Calculated properties

Compound & Theory & Height of Ru relative to the top atomic plane of the clean surface [Å] & Δr(Ru) relative to the lattice site [Å] & Minimum Ru–N interatomic distance [Å] & Minimum Ru–Ti interatomic distance [Å] & Ru Bader charge [e] & Maximum host-atom displacement [Å] \\
\hline
single Ru_Ti substitution 4.2 Å below the (100) surface of TiN & rev-vdW-DF2 & -4.34 & 0.09 & 2.09 & 2.95 & 0.89 & 0.08 \\